First-principles data

With PBE, we obtain for Cs3RbIrCuC4 [P3m1] (remark: doubtful: it includes the strain energy of another functional's geometry) a mixing enthalpy with respect to P-3m1 Rb4IrCuC4 and P-3m1 Cs4IrCuC4 of 2.573 meV/atom.